Computed values

## Mo₂V₂S₅Se₃ (Pm, No. 6), Sb_V center (next to 1 S and 5 Se), site fraction 1/4
PET-OMat-S (machine-learned potential) results
remark: doubtful: it includes the strain energy of another functional's geometry
substitution energy E_sub: 4.67 eV

## KSrRhH₆ (F4̄3m, No. 216), (1 1 0) surface plane, 8.1 Å thick film
HSE06 results
theoretical band-gap energy: 4.26 eV

## MgCd₂Zn₄O₇ (Cm, No. 8), Oᵢ (q = 0) center, 42-atom cell, chemical potentials of the pure elements
mBEEF results
remark: doubtful: it includes the strain energy of another functional's geometry
E_form: 1.18 eV

## PtCo₂CuRuAl₅ (Cm, No. 8)
r2SCAN results
electronic density of states near the Fermi level (within about 0.4 eV): 0.577 states/eV per atom
mixing energy relative to PtCo₂Cu₂Al₅ and PtCo₂Ru₂Al₅ in the C2/m structure: -1.757 meV atom⁻¹